DFT results

cubic TlCl (001) in Fm3̄m, cubic, thickness t = 19.0 Å by DFT-LDA → IP 5.76 eV
orthorhombic CdSnHg₂Se₄ (010) in Pmn2₁, orthorhombic, thickness t = 15.0 Å by DFT (PBEsol) → IP 4.63 eV
monoclinic WMoS₃Se in C2/m, monoclinic, isolated sheet, 2 monolayers by HSE06+D3(BJ) → IP 6.02 eV
monoclinic YO₂ (010) in C2/m, monoclinic, thickness t = 7.4 Å by HISS → IP 5.66 eV
MgZn2Se2Te in Imm2, (100) surface, 6.2 Å film by DFT (PBEsol) → IP 5.62 eV
Pb₂CdO₂I₂, isolated sheet by HISS → IP 6.56 eV
cubic RhPSe (001) in P2₁3, cubic, thickness t = 11.6 Å by AM05 → IP 4.85 eV
orthorhombic SrAu₂SnSe₄ (010) in I222, orthorhombic, thickness t = 11.8 Å by DFT (r2SCAN) → IP 5.57 eV
FrAuI2Cl in I4/mmm, (100) surface, 16.2 Å film by DFT (r2SCAN) → IP 6.08 eV
Cu2SiS3 in Cmc21, (110) surface, 5.4 Å film by HISS → IP 6.55 eV
Sc2Se3 in P-3m1, sheet, 1 layer by rev-vdW-DF2 → IP 6.40 eV
B2S2O9 in C2, sheet, 1 layer by rVV10 → IP 9.53 eV
α-TeVO₄ (001), thickness t = 18.1 Å by r2SCAN+rVV10 → IP 5.26 eV
orthorhombic HPbOI (010) in Pnma, orthorhombic, thickness t = 10.4 Å by sX-LDA → IP 5.94 eV
alpha-GaBr₂ (001), thickness t = 5.0 Å by WC → IP 6.37 eV
monoclinic MgB₂F₈ in C2/m, monoclinic, isolated sheet, 1 ML by PBEsol+D3(BJ) → IP 10.60 eV
SrO, thin film exposing the (101̄1) face, slab thickness of about 15 Å by DFT (r2SCAN) → IP 4.66 eV
orthorhombic Al₅P₃Sb₂ (100) in Imm2, orthorhombic, thickness t = 6.1 Å by HISS → IP 5.88 eV
trigonal Lu₂CAt₂ in P3̄m1, trigonal, isolated sheet, 3 monolayers by r2SCAN+D3(BJ) → IP 4.36 eV
trigonal LiRhSe₂ (101̄0) in P3̄m1, trigonal, thickness t = 6.5 Å by AM05 → IP 5.22 eV
padmaite (PdBiSe), (001) surface plane, thickness t = 6.4 Å by DFT (r2SCAN) → IP 4.75 eV
monoclinic SnI₂O₆F₂ in P2₁, monoclinic, isolated sheet, 2 monolayers by r2SCAN+D3(BJ) (remark: doubtful) → IP 7.41 eV
monoclinic Mo₂SSeTe₂ in C2/m, monoclinic, isolated sheet, 1 ML by HSE06+D3 (remark: doubtful) → IP 6.18 eV
orthorhombic CsI₂Br (010) in Pnma, orthorhombic, thickness t = 13.1 Å by HISS+SOC → IP 6.54 eV
trigonal Ag₂TeI₆ in P3̄1m, trigonal, isolated sheet, 1 ML by HISS+SOC → IP 6.63 eV
monoclinic BaNb₂O₆ (010) in C2/m, monoclinic, thickness t = 7.8 Å by HISS → IP 7.81 eV
BaAl2S4 in P4/nbm, (100) surface, 7.7 Å film by rev-vdW-DF2 → IP 6.43 eV
CaZrP₂, thin film exposing the (112̄0) face, roughly 9 angstroms thick, using the ordered phase's crystallographic axes, outermost calcium atoms replaced by cadmium by hybrid DFT (HSE06) → IP 4.86 eV
monoclinic AgBS₂ (100) in P2₁, monoclinic, thickness t = 13.0 Å by HISS → IP 6.76 eV
orthorhombic perovskite CaRuO₃ (001), thickness t = 5.3 Å by HSEsol → IP 4.50 eV
InSiTeS₂, isolated sheet by PBEsol+D3(BJ) → IP 5.85 eV
Ge₃N₄, thin film exposing the (0001) face, around 8 angstroms thick, outermost nitrogen swapped out for antimony by DFT-LDA → IP 5.35 eV